Simulation summary

[DFT-r2SCAN] luzonite Ga3AlAs4 in P-43m, Fe on Al's site, an ordered alloy: unpaired electrons (charge 0) = 5, unpaired electrons (charge -1) = 4, local moment on the Fe atom (charge 0, in its PAW sphere) = 3.60 μB, local moment on the Fe atom (charge -1, in its PAW sphere) = 3.28 μB
[r2SCAN-D4/SMD//B3LYP-D4] silicon nitride wet-etch step in which aqueous F⁻ with NH₄⁺ breaks the Si-N bond of the model cluster Si(OH)F₂-NHSiH₃, 3 further explicit waters, etchant at 1 mol/L, its parts already together, associative path (remark: this method missed its lab check; in ωB97M-V/SMD it lies below a neighboring minimum, so is no barrier from that side): Gibbs energy of the third transition state relative to the separated reactants (H transfer, 25 °C) = -0.2 kJ/mol
[ωB97M-V//r2SCAN+rVV10] NF₃ adsorbed on aminated monoclinic HfO₂(001), with 3.8 bridging NH₂ and 3.8 bridging OH per nm², coverage 0.95 per nm², reacted: split into NF2 (on N) and F (on Hf), 1 F-N bond opened (remark: not checked against measurements; the surface is metastable, as it has a lower form; other products may be lower): reactive adsorption energy from the gas (negative if exothermic) = -2.85 eV
[DFT-PBEsol] pristine amorphous InGaZnO₄, band of the Ga-O stretch of O bonded to Al and Ga (mixed with the Al-O stretch of O bonded to Al and Ga; one mode per cell) at the reacting site after the step AlMe2* → AlMe* + Me* (earlier: AlMe3 monomer dissociates at its bond to Me), 1.2 nm² cell (remark: such values missed their lab check in r2SCAN+rVV10; one small patch, and a learned potential made the glass; the product may have lower forms): harmonic wavenumber = 515 cm-1